Simulation summary

| Crystal | Case | Method | Remark | Result |
|---|---|---|---|---|
| V_O with 2 N substituted for 2 adjacent O near the amorphous SiO₂/amorphous InGaZnO₄ interface (model 2) | 6.6 Å from interface 1 on the amorphous InGaZnO₄ side | HISS | one site in one model; the glass itself may hold the carrier; the defect moves or rebonds away from this site; an unsure charge correction; the same calculation in HSE06 missed its lab check | trap energy ET − EV for the +3/+2 transition, with respect to the a-InGaZnO₄ valence band 2.66 eV; trap energy ET − EV for the +2/0 transition, with respect to the a-InGaZnO₄ valence band 3.41 eV |
| V_O + H near the interface of a-Al₂O₃ on a-InGaZnO₄ | 0.4 Å from interface 2 on the amorphous Al₂O₃ side | TASK | one site in one model; one charge is only metastable; the passivant doesn't stay bonded at the defect; includes a wider rearrangement of the stack; an unsure charge correction; the same calculation in HSE06 missed its lab check | trap energy ET − EV for the +3/+2 transition, with respect to the a-InGaZnO₄ valence band 3.89 eV |
| interstitial H near the a-HfO₂/a-InGaZnO₄ interface | amorphous InGaZnO₄ layer, 1.9 Å away from interface 1, bonded to 1 oxygen atom(s) when the charge is +1 and 1 when it is -1 | HSE | one site in one model; one charge is only metastable; the glass itself may hold the carrier; the H stays a proton, with its electrons on the stack's own atoms; a charge may be bound only by the small cell; this method missed its lab check | trap energy ET − EV for the 0/-1 transition, with respect to the a-InGaZnO₄ valence band 3.03 eV; CTL (0/-1) depth below the a-InGaZnO₄ CBM -0.41 eV; trap energy ET − EV for the 0/-1 transition, with respect to the a-HfO₂ valence band 2.78 eV; CTL (0/-1) depth below the a-HfO₂ CBM 2.78 eV |